* tetragonal Pb2ZrO2Se2 (I4/mmm): HSE06 hybrid DFT computed electronic band gap 1.76 eV
* tetragonal Ag5F4Cl (I4/m): r2SCAN meta-GGA density 6.806 g/cm^3, average nearest-neighbor distance ⟨d_NN⟩ 2.405 Å, lattice parameter a 7.916 Å, c lattice constant 5.068 Å, ⟨d_NN⟩ (Cl site, 6-fold coordination) 2.659 Å
* tetragonal Ag2CoSnS4 (I-4), biaxial ε_∥ = +1%, (001) plane: AK13 magnetic moment 0.00 μB per atom
* Ti5Se4 (I4/m), at 7.5 GPa: r2SCAN meta-GGA lattice parameter a 9.456 Å, c lattice constant 3.413 Å, density 6.042 g/cm^3, average nearest-neighbor distance ⟨d_NN⟩ 2.553 Å, shortest Se–neighbor distance in the first coordination shell 2.538 Å, maximum distance from Se to its first-shell neighbors 2.668 Å
* trigonal In3Al3N5Sb (P3m1): HSE06 hybrid DFT computed electronic band gap 0.00 eV
* tetragonal PbAl2ZrO6 (P4/mmm): mBJ hole effective mass m_h* harmonically averaged over directions 0.501 m_0
* orthorhombic Cs2PbTe2 (Ibam): r2SCAN meta-GGA ΔH_f -0.98 eV atom⁻¹
* trigonal NbMo2O8 (P-3m1), keeping the CrMo2O8 lattice: r2SCAN+rVV10 average nearest-neighbor distance ⟨d_NN⟩ 1.776 Å, ⟨d_NN⟩ (Nb site, 6-fold coordination) 1.954 Å
* orthorhombic ordered KLi2Sb0.5As0.5 (Pmm2), +2.25% (001) biaxial strain, out-of-plane dimension fixed: r2SCAN meta-GGA threshold energy for strong absorption (10 per micrometer) 2.456 eV, reflectance R at λ = 589 nm 25.02 %, n(589 nm) 2.992, imaginary part of the refractive index at 589 nm 0.160, n(193 nm) 0.880, imaginary part of the refractive index at 193 nm 1.433
* MgHgSe2 (P1): HSE06 hybrid DFT computed electronic band gap 1.49 eV
* orthorhombic CaYAg2Ga4 (Amm2), under uniaxial strain of -3% in the [100] direction: r2SCAN meta-GGA lattice parameter a 6.433 Å, unit-cell edge length b 4.600 Å, c lattice constant 10.44 Å, density 6.707 g/cm^3, average nearest-neighbor distance ⟨d_NN⟩ 2.703 Å, shortest Y–neighbor distance in the first coordination shell 3.017 Å
* trigonal CuAlW2O8 (P-3m1): r2SCAN meta-GGA V/N 12.9 Å^3/atom
* tetragonal Au2CuIn (P4/mmm), keeping the Ni2CuIn lattice: r2SCAN meta-GGA (remark: doubtful) average Fermi velocity 13.30 10⁵ m/s
* tetragonal HfZr4C4N (I4/mmm): N12 DOS within ~0.2 eV of E_F 0.163 states/eV per atom
* tetragonal K2HgTiSe4 (I-42m): HSE06 hybrid DFT C33 65.14 GPa, C44 10.67 GPa, ν_H 0.269, polycrystalline longitudinal sound velocity 2.894 km s⁻¹, aggregate shear-wave velocity V_S 1.626 km s⁻¹, Debye temperature from elastic constants 177.3 K
* trigonal Zn2Ga2S2Se3 (P-3m1): rev-vdW-DF2 density 4.895 g/cm^3, average nearest-neighbor distance ⟨d_NN⟩ 2.391 Å, lattice parameter a 3.796 Å, c lattice constant 15.53 Å, ⟨d_NN⟩ (Ga site, 4-fold coordination) 2.412 Å
* Cr6GaP (Pm-3): SevenNet-l3i5 (machine-learned potential) V/N 11.6 Å^3/atom
* SrMn7O12 (Im-3), -1% biaxial strain in the (001) plane: DFT (PBEsol) (remark: doubtful: two programs disagree under PBEsol) spin polarization P close to the Fermi level -1.37 %
* monoclinic IrMn3Ag2 (Pm), biaxial ε_∥ = -1%, (001) plane: HSE06 hybrid DFT (remark: doubtful) energy relative to the unstrained structure 1.394 meV per atom, ⟨σ_∥⟩ (tension positive) -1.339 GPa
* cubic ordered Cs0.5Rb0.5VN2 (F-43m), -3.6% (001) biaxial strain, out-of-plane dimension fixed: DFT (PBEsol) computed direct gap E_g,dir 0.631 eV
* orthorhombic TaW3Cu2 (Cmmm), under uniaxial strain of -1.5% in the [010] direction: DFT (PBEsol) DOS within ~0.2 eV of E_F 0.654 states/eV per atom, energy relative to the unstrained structure 2.709 meV per atom, uniaxial stress (+ tensile, − compressive) -3.842 GPa
* monoclinic Mo17O47 (P2/m): DFT (PBEsol) mean first-shell distance at the Mo site 1.928 Å
* orthorhombic ordered Mo2Si0.5Ge0.5 (Pmc2_1): HSEsol V/N 14.5 Å^3/atom
* La2NiO4 (I4/mmm), +4.5% uniaxial strain along [001], other dimensions held: SevenNet-l3i5 (machine-learned potential) (remark: not the ground state) energy relative to the unstrained structure 20.26 meV per atom, uniaxial stress (+ tensile, − compressive) 10.02 GPa